First-principles data

α-tin monoxide, In replacing Sn neighboring In replacing Sn, in the q = 0 charge state
functional: r²SCAN
remark: such values missed their lab check, which had only other elements
initial-state Sn 3d binding-energy shift from the perfect crystal (mean over 2 atoms 3.9 Å from the defect's centre): -0.03 eV
initial-state Sn 3d binding-energy shift from the perfect crystal (one atom 4.6 Å from the defect's centre): -0.06 eV
initial-state Sn 3d binding-energy shift from the perfect crystal (mean over 3 atoms 4.7 Å from the defect's centre): -0.06 eV